{"compound": "monoclinic GaAl6Sb3As4", "space_group": "C2/m, #12", "method": "PET-OMat-S (machine-learned potential)", "remark": "without LO-TO splitting", "highest optical phonon frequency at Γ [cm⁻¹]": 271}